Calculated properties

When the reaction O-[C3H9Si]* + Si(NCO)4 → O-Si(NCO)3* + [C3H9Si]NCO at a full inhibitor layer of (dimethylamino)trimethylsilane (bound by SiMe3(NMe2) + H* → SiC3H9* + C2H7N; 2.8 per nm²), less one molecule per cell, on OH-terminated amorphous SiO2 (4.1 OH nm⁻²) (1.45 nm² cell, gas at 10 Pa) is calculated with transition-state theory on r2SCAN+rVV10 (remark: not checked against measurements; one patch of a glass that a learned potential made; the slab has a lower form; with estimated vibrations), the log10 of the site-normalised net rate (s⁻¹) at 150 °C, parallel reactions not considered is -21.2, the log10 of the site-normalised net rate (s⁻¹) at 250 °C, parallel reactions not considered is -17.7 and the log10 of the site-normalised net rate (s⁻¹) at 350 °C, parallel reactions not considered is -15.3.
We ran transition-state theory on rev-vdW-DF2//r2SCAN+rVV10 on the reaction C6H15OSi* + H2O → C6H16OSi + OH* at a full inhibitor layer of butyl(dimethylamino)dimethylsilane (bound by SiMe2(nBu)(NMe2) + H* → SiC6H15* + C2H7N; 2.5 per nm²) on OH-terminated amorphous HfO2 (6.7 OH nm⁻²) (1.19 nm² cell, gas at 10 Pa) (remark: r2SCAN+rVV10 missed its lab check on layers' densities and losses; crowded by its periodic images; one patch of a glass that a learned potential made; other bonds change too; the loss may only thin the layer) and found that its log10 of the site-normalised net rate (s⁻¹) at 150 °C, parallel reactions not considered is 1.6, its log10 of the site-normalised net rate (s⁻¹) at 250 °C, parallel reactions not considered is 2.8, its log10 of the site-normalised net rate (s⁻¹) at 350 °C, parallel reactions not considered is 3.3 and its log10 of the site-normalised net rate (s⁻¹) at 450 °C, parallel reactions not considered is 3.1.